DFT results

Compound, System, Functional, Remark, Result
Cu self-adatom on fcc Cu(311), ideal cut, PBEsol, the same calculation in r2SCAN missed its lab check, "migration barrier (along [0-11]) 0.35 eV; activation energy of diffusion, formation plus migration (along [0-11]) 0.60 eV; migration barrier (across [0-11]) 1.00 eV; activation energy of diffusion, formation plus migration (across [0-11]) 1.25 eV"
"capacitor at V = 0 (film: wurtzite Ga0.67Sc0.33N (0001), both electrodes: NbN (111) with N termination)", "8 cation planes thick, ordered alloy with zigzag chains of the rarer cation, rock-salt NbN strained to fit the film, abrupt single-domain model", RPBE on r2SCAN+rVV10 geometries, the same calculation in HSE06 missed its lab check; the electrode is strained by up to 6.2%; an electrode reconstructed, electron barrier (interface that the polarization points away from) 1.84 eV; electron barrier (interface that the polarization points toward) 1.32 eV; hole barrier (interface that the polarization points away from) 1.32 eV; hole barrier (interface that the polarization points toward) 1.84 eV
InGaZnO4 with an amorphous structure, "O atom (bonded to 1 In, 1 Ga and 1 Zn; 3.98 Å from the defect) at interstitial H (charge +1; as a hydroxyl; nearest metals Ga at 2.5 Å, Zn at 2.5 Å, Zn at 2.5 Å, Zn at 2.6 Å and Ga at 3.0 Å)", HSE06 on r2SCAN geometries, such values missed their lab check; a learned potential made the glass, quadrupole coupling C_Q of ¹⁷O 4.12 MHz
unsupported (101) nanosheet comprising 2 cationic layers of t-HfO2 (P42/nmc), "indexed on a 3.6 × 3.6 × 5.2 Å cell, bare", HSE06 on r2SCAN+rVV10 geometries, this method missed its lab check; the k-mesh can miss a band edge, "ionisation energy (from the bulk band edge, mean of both faces) 8.41 eV"